crystal & case & functional & remark & ⁷¹Ga NMR quadrupolar coupling parameter C_Q [MHz] & asymmetry parameter of the nuclear quadrupole interaction \\
\hline
amorphous oxide with a metal composition of In:Ga:Zn = 1:3:6 & Ga atom (bonded to 4 O; 2.34 Å from the defect) at two interstitial H from a split H2 (charge 0; as one H on metal and a hydroxyl; the metals nearest to either H are Zn at 1.7 Å, Zn at 1.8 Å, Ga at 2.3 Å, Zn at 2.5 Å and In at 2.7 Å) & r2SCAN & such values missed their lab check; a learned potential made the glass & -20.3 & 0.21 \\
amorphous Ga-Zn oxide (Ga:Zn = 5:1) & Ga atom (bonded to 5 O; to 6 O without the defect; 3.89 Å from the defect) at an O vacancy (charge +2; the missing O was bonded to 3 Ga; nearest metals Ga at 1.7 Å, Ga at 2.4 Å, Ga at 2.7 Å, Ga at 2.9 Å and Ga at 3.2 Å) & r2SCAN & such values missed their lab check; a learned potential made the glass & -19.8 & 0.55 \\